Calculated properties

formula, system, method, remark, total energy relative to the wurtzite structure [meV per formula unit]
layered hexagonal (held flat) GaN with Zn on 18.8% of the cation sites and compensating vacancies on 6.25% of the N sites, "stress-free, one quasi-random Ga39Zn9N45 cell", DFT-LDA, not checked against measurements, 351.8
rock salt GaN with Ca on 4.17% of the cation sites and Nb on 2.08% of the cation sites, "stress-free, one quasi-random Ga45Ca2NbN48 cell", r²SCAN+rVV10, this method missed its lab check, 768.8